First-principles data

According to DFT (PBEsol), trigonal AgGaSTe in P3m1 has a formation enthalpy of -0.17 eV atom⁻¹. In experiments on V (Im-3m), the plasma energy is 4.92 eV (from infrared Drude fit, optical). According to DFT (r2SCAN), cubic V in Im-3m has a near-Fermi-level density of states (DOS, window half-width ≈ 0.4 eV) of 1.555 states/eV per atom, an unscreened plasma energy averaged over polarisation directions of 8.196 eV and a direction-averaged resistivity scaling figure of merit (ρ0λ) of 3.538 10⁻¹⁶ Ω m².